Simulation summary

Task: estimate the DFT-r2SCAN result for a neutral O vacancy (next to 1 Ir) in Ba3CaIr2O9 (space group P-3m1) (30-atom cell).
Answer: density of states N(E) averaged over approximately EF ± 0.4 eV 0.286 states/eV per atom, near-EF spin polarization -60.12 %, total magnetization of the cell 8 Bohr magnetons and largest single-site spin moment (m_max) 1.119 Bohr magnetons

Task: estimate the DFT-PBEsol result for a neutral missing Mo atom (site 3 of 3) in Mo5N8V3 (space group P-3m1) (32-atom supercell).
Answer: density of states N(E) averaged over approximately EF ± 0.4 eV 0.460 states/eV per atom

Task: estimate the BEEF-vdW result for a neutral missing Co atom in AlCo2Ge2 (space group P-3m1) (30-atom supercell).
Answer: density of states N(E) averaged over approximately EF ± 0.4 eV 0.391 states/eV per atom

Task: estimate the DFT-PBEsol result for GeLa2Ni2P (space group Amm2).
Answer: density of states N(E) averaged over approximately EF ± 0.4 eV 0.692 states/eV per atom

Q: What does DFT-PBEsol give for Mn2Nb3Ru (space group P4/mmm)?
A: The density of states N(E) averaged over approximately EF ± 0.4 eV is 0.901 states/eV per atom.

Task: estimate the DFT-r2SCAN result for Ge substituting for In (10-fold site) in Sr3In11 (space group C2/m) (1 in 22).
Answer: density of states N(E) averaged over approximately EF ± 0.4 eV 0.363 states/eV per atom

Q: What does optB88-vdW give for Al on the Ge site in AuCaGeY (space group F-43m) (1/8 substitution)?
A: The density of states N(E) averaged over approximately EF ± 0.4 eV is 0.336 states/eV per atom.

Q: What does r²SCAN+SOC give for Ba3In4Ir4 (space group I-42m)?
A: The density of states N(E) averaged over approximately EF ± 0.4 eV is 0.649 states/eV per atom.

Q: What does HISS give for a sheet of W2N3?
A: The density of states N(E) averaged over approximately EF ± 0.4 eV is 0.250 states/eV per atom.

Task: estimate the DFT-r2SCAN result for Nb substituting for W in WMoPd4 (space group P4/mmm) (1 in 9).
Answer: density of states N(E) averaged over approximately EF ± 0.4 eV 0.716 states/eV per atom

Task: estimate the DFT-r2SCAN result for a two-dimensional structure of InSb2Te4.
Answer: density of states N(E) averaged over approximately EF ± 0.4 eV 0.361 states/eV per atom

Task: estimate the DFT-r2SCAN result for Y on the Sn site in delta-AuSn (space group P6_3/mmc) (6.25% Y-doped).
Answer: density of states N(E) averaged over approximately EF ± 0.4 eV 0.341 states/eV per atom